First-principles data

Within PBEsol+D3(BJ), trigonal Ga2NAs in P3m1 is found to have a volume per atom of 16.5 A^3/atom.
Within DFT-PBEsol, tetragonal Ag2MgGeSe4 in I-4 is found to have a volume per atom of 25.2 A^3/atom.